Calculated properties

Task: estimate the r2SCAN result for a regular As-As bond with added S near the interface of Al2O3 on As-terminated In0.5Ga0.5As(001) (1.2 Å into the In0.5Ga0.5As from interface 1, the upper As-terminated (001) face of In0.5Ga0.5As against Al2O3) (remark: one site in one model; one charge is only metastable; the same calculation in HSE06 missed its lab check).
Answer: transition level above valence band of In0.5Ga0.5As (-1/-2) 0.48 eV